Simulation summary

Compound	Symmetry	Case	Method	Remark	CQ(⁷⁵As) [MHz]	Voronoi atomic spin population ρ [electrons]
zincblende GaAs	No. 216	complex formed by a vacancy on the As sublattice and a substitutional Zn impurity at the Ga site (V_{As}–Zn_{Ga}), charge -1, spin 1/2, about Cs symmetry, nucleus: As with 4 Ga at 2.45 to 2.49 Å, 2.49 Å from the atom with the most spin	DD-PBE0 on HSE06 geometries	this charge is never the stable one	24.5	0.054